PBEsol+DMFT run on tetragonal CrTiCN (P4mm), (110) facet, film thickness 10.4 Å finished: maximum dynamically screened moment of a d shell in the paramagnetic state = 2.455 Bohr magnetons, max. instantaneous d moment = 2.820 Bohr magnetons
PBEsol+DMFT run on tetragonal intermetallic Ni5AuCo2 (I4/mmm) finished: maximum dynamically screened moment of a d shell in the paramagnetic state = 1.531 Bohr magnetons, max. instantaneous d moment = 1.832 Bohr magnetons